Computed values

| crystal | symmetry | system | functional | remark | result |
|---|---|---|---|---|---|
| bare ruthenium(0001) | - | reaction Si(nPr)Cl3 → SiC3H7* + Cl* + Cl* + Cl* (Si(nPr)Cl3 = trichloro(propyl)silane), surface cell area 1.01 nm² | optB88-vdW//r²SCAN+rVV10 | r2SCAN+rVV10 missed its lab check on barriers | activation barrier from the adsorbed state 0.64 eV; transition-state energy referenced to the reactants at infinite separation -0.28 eV |
| amorphous In-Ga-Zn oxide (In:Ga:Zn = 2:1:2) | - | In atom (with a share of the trapped electrons; neighbours O at 2.16, 2.20, 2.25, 2.27 and 2.28 Å; nearest metal Ga at 2.98 Å; 1.94 Å from the defect) at an O vacancy (charge 0; the missing O was bonded to 2 In and 2 Zn; nearest metals Zn at 1.6 Å, Zn at 1.7 Å, In at 1.9 Å, In at 2.6 Å and Ga at 3.4 Å) | HSE06 on r²SCAN geometries | such values missed their lab check, which had only other elements; a learned potential made the glass | ¹¹⁵In quadrupolar coupling constant C_Q -156 MHz; quadrupole asymmetry parameter η 0.29 |
| amorphous InGaZnO4 with a low mass density of 5.24 g cm⁻³ | - | Zn atom (bonded to 4 O; 3.31 Å from the defect) at interstitial H (charge -1; as a hydroxyl; nearest metals Ga at 2.5 Å, Ga at 2.7 Å, In at 2.7 Å, Ga at 3.3 Å and Zn at 3.3 Å) | HSE06 on r²SCAN geometries | such values missed their lab check; a learned potential made the glass; metals trap two of the electrons, and in HSE06 such forms are almost never as stable as charge +1; includes a lasting rearrangement of the glass | ⁶⁷Zn quadrupolar coupling constant C_Q 20.9 MHz |
| diamond cubic Si | - | Rh interstitial (Rh_i), charge 0, spin 1/2, about C2v symmetry, nucleus: Si with 4 Si at 2.35 to 2.36 Å, 4.44 Å from the atom with the most spin, mean of 4 alike | DD-PBE0 on HSE06 geometries | sensitive to the k-mesh; the isotropic part lacks core polarization | ²⁹Si isotropic hf coupling (A_xx + A_yy + A_zz)/3 -11.4 MHz; anisotropic ²⁹Si hyperfine constant b (A∥ = a + 2b) -1.94 MHz |
| Ti(CH3C(CH2)CH3)CpCl2 adsorbed on Al-terminated Al3Ti(110) | - | - | r²SCAN+rVV10//rev-vdW-DF2 | the same calculation in rev-vdW-DF2 missed its lab check; some starts fell apart, so it may be short-lived | reaction energy to form it from solid titanium and gaseous CH4, HCl and H2 5.33 eV |
| SiH3F adsorbed on Mo(111) | - | - | detailed balance with unit sticking on rev-vdW-DF2 | this method missed its lab check on binding energies; some starts fell apart, so it may be short-lived | base-10 logarithm of the desorption rate constant in s⁻¹ at 200 °C 0.2; base-10 logarithm of the desorption rate constant in s⁻¹ at 300 °C 3.0; base-10 logarithm of the desorption rate constant in s⁻¹ at 400 °C 4.9 |
| amorphous oxide with a metal composition of In:Ga:Zn = 1:1:4 | - | O atom (bonded to 4 Zn at 1.93 to 2.04 Å), quenched sample no. 2, free of defects | r²SCAN with semicore states | such values missed their lab check; a learned potential made the glass | oxygen-17 quadrupolar coupling C_Q 1.73 MHz |
| two-atom system of uncharged Li and Y in free space | - | lowest state found, head-on (180° c.m. scattering), c.m. energies | scalar-relativistic CCSD(T) | not checked against measurements; less sure, as one determinant describes the pair poorly | distance of closest approach at 3 eV 1.654 Å; distance of closest approach at 10 eV 1.307 Å |
| Si(CH3)3(N(C(CH3)(NCH3))(CH3)) on Ir(111) | - | - | r²SCAN+rVV10//rev-vdW-DF2 | the same calculation in rev-vdW-DF2 missed its lab check | surface binding energy of the adsorbate, E_b (negative if bound) -2.45 eV; reaction energy of formation from gaseous CH4, NH3, SiH4 and H2 3.14 eV |
| Si dangling bond back-bonded to three C atoms near the interface of SiO2 on the polar (0001) and (000-1) faces of 4H-SiC | - | 0.8 Å into the 4H-SiC from interface 1, the Si face, (0001), of 4H-SiC against SiO2, total charge 0, reaction: Si• + HCl → Si-Cl + H | r²SCAN+rVV10 | one path at one site in one model; the released atom ends up bonded, not free; the reactants have a lower arrangement; not checked against measurements | forward reaction barrier 1.34 eV; energy of the final state relative to the initial state -1.06 eV |
| adsorbed Cu monomer on Co(0001) stretched biaxially by 3% | - | - | RPBE | the same calculation in r2SCAN+rVV10 missed its lab check on metal adatoms | E_b of the adatom relative to the free atom (negative = bound) -2.539 eV |
| HfZrO4 (hafnium zirconium oxide) | #4 | Si-on-O substitution (Si_O), ordered alloy, 2a site coordinated by 2 Zr, 1 Hf and 1 O at an average distance of 2.21 Å | DD-RSH-CAM | - | minimum Si–O interatomic distance in charge state 0 1.77 Å; distance of the Si atom from the lattice site, charge 0 0.94 Å; minimum Si–Zr interatomic distance in charge state -2 2.41 Å; distance of the Si atom from the lattice site, charge -2 0.80 Å |
| bixbyite In2O3 | Ia-3 | Se on O's site, neutral, 1e20 defects/cm³ | r²SCAN + T-matrix and Boltzmann transport | this method missed its lab check | mean phonon-defect scattering rate at 0.5 THz (force-constant perturbation only) 0.042 ns⁻¹; mean phonon-defect scattering rate at 1 THz (force-constant perturbation only) 0.69 ns⁻¹; mean phonon-defect scattering rate at 1.5 THz (force-constant perturbation only) 4.3 ns⁻¹; mean phonon-defect scattering rate at 2 THz (force-constant perturbation only) 24 ns⁻¹; mean phonon-defect scattering rate at 3 THz (force-constant perturbation only) 78 ns⁻¹; mean phonon-defect scattering rate at 4 THz (force-constant perturbation only) 77 ns⁻¹ |
| V-Co compound V3Co | #223 | crystal structure from r2SCAN | r2SCAN | - | Fermi velocity averaged over the Fermi surface 3.52 ×10⁵ m/s |
| Hf-O bond-breaking reaction in wet etching of Hf silicate by aqueous HF (cluster model Hf(OH)3-OSi(OH)3) | - | 3 additional explicit waters, etchant concentration 1 mol L⁻¹, via initial coordination of the entering ligand to the metal, not the lowest route located | r²SCAN-D4/SMD//B3LYP-D4 | this method missed its lab check; the metal has fewer neighbors than in many solids, so may react far more easily than its film; the metal may hold too few waters; ωB97M-V's barriers on metals are below measured ones; forms with a further bridge, which can be much lower, were left out | free energy of activation ΔG_act (25 °C, max. rise from reactants or any prior minimum) 60.1 kJ mol⁻¹ |
| F at an interstitial site in amorphous In-Ga-Zn oxide (In:Ga:Zn = 1:3:6 at. ratio) | - | site of a twofold-coordinated fluoride anion at charge -1, F–Ga distances of 1.91 and 2.02 Å, Fermi energy at the conduction band edge, with respect to ½F2 | DD-PBE0 | a learned potential made the glass; not checked against measurements; one site in one model | formation energy at charge -1 -3.91 eV |
| bare MgO(100) | - | O atom (bonded to H and C, and to Mg of the surface) of intact adsorbed HCOOH, coverage 0.71 per nm² | PBEsol ΔSCF on r²SCAN+rVV10 geometries | not checked against measurements; at best metastable, as a reacted form is lower | O 1s binding energy shift relative to O bonded to H and C in gas-phase HCOOH -3.54 eV |
| Cl substituting for Si at the coincidence interface of Si-terminated CoSi2(111) with bcc Ta(110) | - | most stable site, one solute atom per 1.22 nm², matched at 5:8 surface cells, rotated by 24.7°, Ta strained by 0.5% and -1.5% | r2SCAN | an idealized interface, with no sites tried inside the Ta | closest Cl-Co separation at the solute atom 2.15 Å; closest Cl-Ta separation at the solute atom 2.36 Å; closest Cl-Si separation at the solute atom 2.70 Å; net atomic charge of the Cl solute (Bader) -0.73 e; Voronoi volume of the Cl solute 14.4 Å3 |
| gas-phase dissociative ionization e⁻ + SiMe3(iPr) → SiMe3 + iPr⁺ + 2 e⁻ | - | - | ωB97M-V//ωB97X-D3(BJ) | not checked against measurements | thermodynamic threshold (T = 0 K) 10.92 eV |
| hexagonal BN | - | Ti interstitial (Ti_i) | DD-RSH-CAM | a lower state may be missing; less sure for a partly filled d or f shell; this method missed its lab check | (2+/+) charge transition level above the VBM 2.54 eV; (2+/+) charge transition level below the CBM 4.19 eV; (+/0) charge transition level above the VBM 4.94 eV; (+/0) charge transition level below the CBM 1.79 eV; (0/−) charge transition level above the VBM 5.75 eV; (0/−) charge transition level below the CBM 0.98 eV |
| bare (-111)-oriented monoclinic HfO2 surface | - | ordered monolayer of the thiol C7H8S (R-SH → RS* + H*, R = benzyl, H* on a surface anion), 4.58 molecules/nm², 2 per cell | BEEF-vdW on rev-vdW-DF2 geometries | this kind of calculation missed its lab check; such changes were mostly too negative; protons moved, so the layer isn't quite the equation's product | coating-induced work function change Δφ from the vacuum level shift under flat-band conditions -0.75 eV |
| monoclinic ZrO2 | P21/c | C on O's site next to Mg on Zr's site, charge +4, at a 3-fold site of O, C1 symmetry, atom: the defect's C, with 3 O, 1 Mg and 2 Zr as neighbours | r2SCAN | - | largest principal self-force constant with all other atoms frozen 85.3 eV/Å²; intermediate principal value of the onsite force-constant tensor Φ_ii (all other atoms clamped) 67.8 eV/Å²; lowest eigenvalue of the single-atom Hessian (all other atoms frozen) 22.6 eV/Å² |
| clean TiN(100) | - | O atom (in ClMoO2; bonded to Mo, and to Ti of the surface; one of 2 alike) of the adsorbed product of the step MoO2Cl2 → MoO2Cl* + Cl*, θ = 0.86 nm⁻² | r²SCAN on r²SCAN+rVV10 geometries | the product may have lower forms | ground-state Bader charge of O -1.04 e; Bader charge on core-ionised O, counting the hole's positive charge -0.71 e; adsorbate's uptake of Bader electrons in response to core ionisation (overstates the charge transfer) 0.80; full span of initial-state O 1s XPS shifts within the set of like atoms (highest − lowest) 0.21 eV |
| gaseous MoOBr | - | name: bromooxomolybdenum | binary-encounter-Bethe (BEB) theory on Hartree-Fock orbitals with an ωB97M-V threshold | not checked against measurements; Hartree-Fock's electronic state may differ from DFT's | total electron-impact ionization cross section at 70 eV 9.54 Å²; total electron-impact ionization cross section at 100 eV 9.26 Å²; total electron-impact ionization cross section at 200 eV 7.39 Å²; total electron-impact ionization cross section at 500 eV 4.37 Å²; total electron-impact ionization cross section at 1000 eV 2.66 Å² |
| TaN (tantalum nitride) | #189 | one H atom captured by the Ta monovacancy, most stable of the nonequivalent Ta vacancy sites, H with 3 Ta and 6 N neighbors | RPBE on rescaled r²SCAN geometries | not checked against measurements | binding energy E_b between the vacancy and the H interstitial (zero-point vibrations omitted, positive if binding is favourable) 1.20 eV; vacancy trap binding energy for the hydrogen interstitial (attraction positive, r2SCAN ZPVE included) 1.21 eV |
| β-Si3N4 | - | Mn-on-Si substitution (Mn_Si), μ_tot(q = -1) = 4 μB, μ_tot(q = -2) = 5 μB | HSE06 | - | (−/2−) charge transition level above the VBM 2.88 eV; (−/2−) charge transition level below the CBM 2.89 eV |
| Pd-In compound Pd2In3 | #164 | crystal structure from r2SCAN | HSE06 | - | Fermi velocity averaged over the Fermi surface 11.5 ×10⁵ m/s |
| α-cristobalite SiO2(101) surface with 4.9 single silanol groups per nm² | - | Al atom (bonded to 3 Cl, and to O of the surface) of intact adsorbed Al2Cl6, θ = 0.61 nm⁻² | HSE06 ΔSCF on r²SCAN+rVV10 geometries | not checked against measurements; partly dissociated, with a bond stretched by over 18%; at best metastable, as a reacted form is lower | Al 2p3/2 BE shift from Al with 4 bonded Cl neighbors in Al2Cl6 vapor -0.95 eV |
| deposition of rhodium on Rh(111) by thermal ALD cycles of Rh(CF3COCHCOCF3)(CO)2/HCOOH | - | doses: 10 Pa for 2 s then 100 Pa for 10 s, with 5 s purges, hfac: hexafluoroacetylacetonate | a mean-field microkinetic model on optB88-vdW//rev-vdW-DF2 (worse than guessing on published processes) | this model missed its lab check; the model has no sink for the precursor's carbon, so any that stays limits growth; self-limited growth | net Rh deposition per ALD cycle at 400 °C 2.9 atoms/nm² |
| gas-phase reaction Ga(acnac) → Ga + acnac | - | acnac: 4-methylamino-3-penten-2-onato | ωB97M(2)//PBE0-D3(BJ) | not checked against measurements | bond dissociation enthalpy at 298 K 405.5 kJ mol⁻¹ |
| zinc-blende AlAs | - | Ga-on-Al substitution (Ga_Al), electrically neutral | r²SCAN + T-matrix and Boltzmann transport | this method missed its lab check | k_L (300 K, defect conc. 1e17 cm⁻³) 100 W m-1 K-1; phonon thermal conductivity at 300 K and a defect density of 1 × 10¹⁸ cm⁻³ 99.5 W m-1 K-1; lattice thermal conductivity (LTC) with 1 × 10^19 defects/cm^3 at T = 300 K 91.3 W m-1 K-1; κ_L at 300 K with 1 × 10²⁰ defects/cm³ 58.7 W m-1 K-1; κ_L at 300 K with 1 × 10²¹ defects/cm³ 25.4 W m-1 K-1 |
| reaction cyclo[CCCHCHCH]* → CHCHCHCC* on Al-terminated θ-CuAl2(001) | - | - | harmonic transition-state theory on rev-vdW-DF2 | this method missed its lab check on barriers | log₁₀ of the backward rate constant k_b (s⁻¹) at 300 °C 5.4 |